Simulation summary

perovskite ScVO₃, (001) slab, d_slab = 7.5 Å by DFT-r2SCAN => net magnetic moment μ 0.40 Bohr magnetons per atom
TiSi3O8 [P3] by DFT-r2SCAN => calculated largest energy gap near the Fermi level 4.784 eV, calculated energy gap between occupied and unoccupied states 4.784 eV
LaVNiP₂ [I4̄m2], (100) slab, d_slab = 7.6 Å by r2SCAN+rVV10 => net magnetic moment μ 0.40 Bohr magnetons per atom
Mn₂Rh₃Ge, thin (010)-oriented layer, approximately 13 Å thick, indexed in the ordered unit cell, with Fe on the outermost Mn sites by HSEsol => net magnetic moment μ 1.60 Bohr magnetons per atom